## Mn2FePtPd2 in P4mm
DFT-PBEsol results
remark: not the ground state
total magnetic moment per atom: 1.96 μB per atom

## LiAgCrO4 in I-4
DFT-PBEsol results
strong-absorption onset (α = 10 μm⁻¹): 1.812 eV
power reflection coefficient at 589 nm: 31.09 %
refractive index n (λ = 589 nm): 3.030
extinction coefficient κ (λ = 589 nm): 1.161
refractive index n (λ = 193 nm): 1.749
extinction coefficient κ (λ = 193 nm): 1.031

## MnSeTe in P3m1
rVV10 results
c12: 24.50 GPa
c13: 28.92 GPa
c33: 38.87 GPa
c44: 11.75 GPa
maximum spin magnetic moment on a single atom: 3.167 Bohr magnetons
ν_VRH: 0.323

## MgScAu4Zn2 in R3m, R3m-ordered, unlike-pair fraction 50%
DFT-r2SCAN results
theoretical density: 12.02 g cm⁻³
mean nearest-neighbour (NN) spacing: 2.737 Å

## InGa3Al2As2Sb4 in P1, uniaxially strained by -1% along [010]
DFT-PBEsol results
energy difference ΔE with respect to the unstrained lattice: 0.746 meV per atom
uniaxial stress (+ tensile, − compressive): -0.826 GPa

## Sc3CoGa3Ge2 in P-62m, uniaxially strained by +0.75% along [1-100]
r2SCAN+rVV10 results
density of states N(E) averaged over approximately E_F ± 0.2 eV: 0.282 states/eV per atom
energy difference ΔE with respect to the unstrained lattice: 0.481 meV per atom
uniaxial stress (+ tensile, − compressive): 1.229 GPa

## VWS4 in C2/m
rVV10 results
cell volume per atom: 18.0 Å³ per atom

## K2CdTiO4 in I-4, under +1.12% shear between [001] and [110]
MACE-MPA-0+D3(BJ) (machine-learned potential) results
energy difference ΔE with respect to the unstrained lattice: 0.166 meV per atom
tangential stress: 0.265 GPa

## Cd3SbBr3 in Pm-3m
PET-OMat-S (machine-learned potential) results
bulk modulus B: 35 GPa

## IrCo3 in Imm2, -0.8% equibiaxial strain in (001)
DFT-PBEsol results
total magnetic moment per atom: 1.24 μB per atom

## Pb3SSe2 in P-3m1, -1.5% equibiaxial strain in (0001)
DFT-r2SCAN results
remark: without LO-TO splitting
ω_max(Γ): 207 cm^-1

## Y5CoHg4 in P4/mmm
DFT-HSE06 results
cell volume per atom: 24.7 Å³ per atom